{"compound": "fluorinated monoclinic HfO₂(1̄11) with a surface F density of 18.3 × 10¹⁴ cm⁻²", "system": "surface Hf atom (bonded to 5 F and O, and to N of the adsorbate; 0.7 Å below the adsorbate-free surface's top heavy atom) beside intact adsorbed ZrCp(NMe2)3, coverage 0.76 per nm²", "method": "r2SCAN+rVV10", "remark": "the surface is metastable, as it has a lower form; partly dissociated, with a bond stretched by over 18%; a bond of the surface opens", "shortest Hf–F bond length [Å]": 1.97, "longest Hf–F bond length [Å]": 2.23, "Hf-O bond distance [Å]": 2.31, "r(Hf_surf–N_ads) [Å]": 2.15}